Simulation summary

| formula | case | functional | theoretical smallest direct gap [eV] |
|---|---|---|---|
| GeSe | atomically thin sheet, uniaxially strained in-plane by +0.8%, normal to a shortest lattice vector | HSE06@PBE | 3.156 |